Crystal & Space group & Functional & Wavelength (dip in reflectance) [nm] & Reflectance (dip in reflectance) [%] \\
\hline
Au2InSb & R-3m, rhombohedral & r2SCAN & 480 & 78 \\
MgNbFe4 & F-43m & r2SCAN & 490 & 52 \\
SrMnSb2 & P4/nmm & r2SCAN+rVV10 & 540 & 32 \\
Cl2CrFK & P4/mmm, tetragonal & r2SCAN+U & 480 & 4 \\
SrPt2CuSi2 & P-3m1 & r2SCAN & 420 & 33 \\
Ba2InRh2 & Immm, orthorhombic & r2SCAN & 570 & 48 \\
In2Mg5Rh & I4/mmm, tetragonal & r2SCAN & 460 & 68 \\
AuCaSb & R3m, rhombohedral & r2SCAN+rVV10 & 440 & 43 \\
Ba2AgGa3 & Fmmm & r2SCAN & 500 & 31 \\
Zr3RhAl3Si2 & P-62m & r2SCAN & 490 & 48 \\
Tl2Te2Se3 & C2/m & r2SCAN+rVV10 & 520 & 34 \\
SbSe3Y4 & I4/mmm, tetragonal & r2SCAN+rVV10 & 570 & 10 \\
AgLaPd & Pnma, orthorhombic & r2SCAN & 460 & 40 \\
UGa3 & Pm-3m & r2SCAN & 720 & 54 \\
Mo4NbTa & Cmmm, orthorhombic & r2SCAN & 540 & 55 \\
PtV5 & C2/m, monoclinic & r2SCAN & 480 & 55 \\
Au2In3PdSc3 & P-62m, hexagonal & r2SCAN & 470 & 45 \\
InSr2Zn & Fm-3m, cubic & r2SCAN & 660 & 55 \\
GaPtRh2Sc4 & R-3m, rhombohedral & r2SCAN & 460 & 29 \\
Ga2GeSiY2 & Amm2, orthorhombic & r2SCAN & 560 & 55 \\
Ag4IrSc5 & P4/mmm, tetragonal & r2SCAN & 510 & 32 \\
Al2Ge4Sr3 & C2/m, monoclinic & r2SCAN & 650 & 38 \\
Ba2Cu2Ga & Immm & r2SCAN & 400 & 42 \\
Cu4La & I4/mmm, tetragonal & r2SCAN & 460 & 51 \\